DFT results

the bcc Mo (100)/PbFCl-type BaHBr (001) interface was studied in r2SCAN+rVV10 (remark: this method failed a lab check: work of separation), where its work of separation W_sep equals 0.901 J m-2.
Within r2SCAN+rVV10, the trigonal CaMg2Sb2 (0001)/tetragonal Si3Ge (110) [diamond structure (100)] interface is found to have a minimum interfacial distance of 2.56 Å and an interfacial dipole shift of -1.36 eV.